Simulation summary

| formula | symmetry | case | theory | result |
|---|---|---|---|---|
| pyrochlore Gd2Sn2O7 | - | - | DFT-HSE06 | volume per atom 13.0 Å³/atom |
| Sr2FePdO6 | R-3 | - | DFT-r2SCAN | magnetic moment per atom 0.00 μB/atom |
| Sc3Ag4Al4(112) surface | #71 | - | DFT-r2SCAN | γ_surf 1.31 J m-2 |
| Li2ZrTeO6 | #146 | - | DFT-r2SCAN | calculated density 5.10 g/cc; formation energy ΔEcp relative to the most competing phases -2 meV atom⁻¹; cohesive energy (E_coh) 5.12 eV atom⁻¹ |
| CaPtSn | #62 | neutral missing tin atom (v_Sn) | DFT-r2SCAN | net moment change per monovacancy (ΔM_vac) 0.00 μB |
| FeCo2(21-30) surface | #164 | - | DFT-r2SCAN | electron work function 4.57 eV |
| Zn2Si2SbAs3 | #5 | - | DFT-r2SCAN | calculated density 4.84 g/cc; formation energy ΔEcp relative to the most competing phases 32 meV atom⁻¹; cohesive energy (E_coh) 3.12 eV atom⁻¹ |
| HfHg7As16 | #1 | - | r²SCAN+rVV10 | shear modulus G 11 GPa; elastic modulus (E) 31 GPa |
| Ca3Ni4Si4N3 | #139 | - | DFT-r2SCAN | calculated density 4.38 g/cc; formation energy ΔEcp relative to the most competing phases 31 meV atom⁻¹; cohesive energy (E_coh) 5.07 eV atom⁻¹; Fermi-level density of states 0.26 per eV per atom |
| ZrZn2Ge | #123 | - | DFT-r2SCAN | calculated density 7.46 g/cc; cohesive energy (E_coh) 3.54 eV atom⁻¹; Fermi-level density of states 0.284 per eV per atom |
| B20 CoSi | #198 | dilute limit of In doping | DFT-r2SCAN | enthalpy of solution of In 1.86 eV; solution energy of In referenced to its chemical potential at saturation 1.87 eV; change in crystal volume on incorporating a single indium impurity 9.9 Å³ |
| Pu2Cu7 | #166 | - | DFT-r2SCAN | highest magnetic moment on any atom 5.04 μB; spontaneous magnetization 1.00 T; magnitude of the spin polarization at the Fermi level 44 %; lowest energy among non-FM spin configurations, referenced to FM 28 meV per magnetic atom |
| Ba3Te4O11 | P-1 | - | r²SCAN+rVV10 | calculated density 5.60 g/cc; formation energy ΔEcp relative to the most competing phases -12 meV atom⁻¹; cohesive energy (E_coh) 4.67 eV atom⁻¹ |
| Au2CdIn2 | #194 | neutral missing gold atom (v_Au), Au-rich limit | DFT-r2SCAN | defect formation energy 1.05 eV |
| Zr12Zn12P | #216 | spin polarization neglected | DFT-r2SCAN | calculated density 7.01 g/cc; cohesive energy (E_coh) 3.95 eV atom⁻¹; Fermi-level density of states 0.891 per eV per atom |
| MgBeTe2 | #122 | - | G0W0 with spin-orbit coupling | calculated Eg 3.28 eV |